DFT results

r2SCAN+rVV10 predicts that the (123̄0) surface plane of Si₂N₃H (P6₃/m, hexagonal) has a surface energy of 2.09 J/m2.